Calculated properties

Crystal  Symmetry  Functional  Orientationally averaged coefficient of linear thermal expansion α at room temperature from a machine-learned interatomic potential [×10⁻⁶ K⁻¹]  MLIP-predicted mean CLTE, 300 K to 1000 K [×10⁻⁶ K⁻¹]  Thermodynamic Grüneisen parameter at room temperature computed with a machine-learned interatomic potential  Thermal pressure coefficient αK_T at room temperature (MLIP) [MPa/K]  Lattice thermal expansion coefficient (1/a)(da/dT) at room temperature with an ML potential [×10⁻⁶ K⁻¹]  MLIP-predicted axial thermal expansion coefficient αb at room temperature [×10⁻⁶ K⁻¹]
YZr26P27  Fm-3m, cubic  a learned potential, quasi-harmonic to first order, on a structure that the potential relaxed and DFT didn't  8.3  9.0  1.81  3.62  8.3  8.3